MACE-MPA-0 (machine-learned potential) predicts that CoGe2Mn3V2 (space group R3m) has an elastic stiffness constant C44 of 74.36 GPa, a polycrystalline Poisson's ratio ν (Hill average) of 0.315, a longitudinal sound velocity v_l (polycrystalline) of 6.047 km s⁻¹, a shear sound speed (polycrystalline) of 3.146 km s⁻¹ and a θ_D^el of 458.9 K.